Computed values

At the PBE+D3(BJ) level, InTe [P63/mmc] shows a cell parameter a of 4.313 Å and a unit-cell parameter c of 17.58 Å.